Calculated properties

crystal & symmetry & system & functional & volume [Å³ per atom] \\
\hline
Nb$_5$SiSb$_2$ & I4/mcm & - & r2SCAN+rVV10 & 17.9 \\
CrNdSe$_3$ & Pnma & - & r²SCAN & 22.0 \\
CoAl(BO3)2 & P21/c & no spin & r²SCAN & 7.9 \\
AuHgCd & P3m1 & - & r2SCAN+rVV10 & 20.4 \\
Be$_4$HgTe$_5$ & P2$_1$ & - & HSEsol & 23.8 \\
SrPbB$_2$O$_6$ & R$\bar{3}$ & - & r²SCAN & 12.7 \\
In$_2$La$_4$O$_9$ & P2$_1$/c & - & r²SCAN & 17.6 \\
WBeN$_2$ & P6$_3$mc & - & r2SCAN+rVV10 & 8.8 \\